Calculated properties

DFT-r2SCAN gives Sc2MgAu2Zn2Al (P-4m2) a shortest Au–Al distance of 2.79 Å, a shortest Sc–Au distance of 2.79 Å, a shortest Sc–Zn distance of 2.81 Å and a shortest Mg–Zn distance of 2.84 Å.

DFT-r2SCAN gives Sc3NiRu2In3 (P-62m) a shortest Ni–In distance of 2.60 Å, a shortest Ru–In distance of 2.79 Å and a shortest Sc–Ru distance of 2.84 Å.

DFT-r2SCAN predicts that BaLa2Co (P-3m1) has a shortest La–Co distance of 2.78 Å and a closest Ba–Ba contact distance of 4.15 Å.

DFT-r2SCAN predicts that Zr3Mn3Ge2Si (P-62m) has a shortest Mn–Si distance of 2.49 Å, a shortest Mn–Ge distance of 2.64 Å and a shortest Zr–Si distance of 2.78 Å.

r2SCAN+U+rVV10 gives Tl4MnI7 (P21/m) a shortest Mn–I distance of 2.69 Å and a shortest Tl–I distance of 3.03 Å.

r2SCAN+U gives CsCoF4 (I4/mcm) a shortest Co–F distance of 1.82 Å and a shortest Cs–F distance of 2.90 Å.

DFT-r2SCAN predicts that Ba3Pd6In5 (Immm) has a shortest Pd–In distance of 2.75 Å and a shortest Ba–Pd distance of 3.26 Å.

DFT-r2SCAN gives Heusler ScPd2Al (Fm-3m) a shortest Pd–Al distance of 2.75 Å and a shortest Sc–Pd distance of 2.75 Å.

r2SCAN+rVV10 gives ZnScInTe3 (Pnma) a shortest Zn–Te distance of 2.62 Å, a shortest Sc–Te distance of 2.95 Å and a shortest In–Te distance of 3.41 Å.

DFT-r2SCAN predicts that TaCoRhCu (Pmmm) has a shortest Rh–Cu distance of 2.58 Å and a shortest Ta–Co distance of 2.58 Å.

DFT-r2SCAN gives Sr2Ag3Ga5 (Ibam) a closest Ga–Ga contact distance of 2.60 Å, a shortest Ag–Ga distance of 2.61 Å and a shortest Sr–Ga distance of 3.35 Å.

r2SCAN+rVV10 gives TlCdScTe3 (P21/m) a shortest Cd–Te distance of 2.77 Å, a shortest Sc–Te distance of 2.88 Å and a shortest Tl–Te distance of 3.37 Å.